{"compound": "amorphous InGaZnO4", "system": "In atom (bonded to 5 O; to 6 O without the defect; 2.20 Å from the defect) at an O vacancy (charge +2; the missing O was bonded to 1 In, 1 Ga and 1 Zn; nearest metals In at 2.2 Å, Ga at 2.4 Å, Zn at 2.7 Å, Zn at 2.8 Å and In at 3.2 Å)", "method": "r²SCAN", "remark": "not checked against measurements; a learned potential made the glass; without the cell's charged background, about 0.2 eV higher per unit of positive charge; with the core hole its sign may differ", "initial-state In 1s binding-energy shift (relative to its element's mean in the defect-free film) [eV]": 0.30, "initial-state In 1s binding-energy shift (relative to the same atom without the defect) [eV]": 0.18}